First-principles data

1. tetragonal BiNa6H2Br (P4/mmm): r2SCAN+rVV10 net spin moment 0.00 μB per atom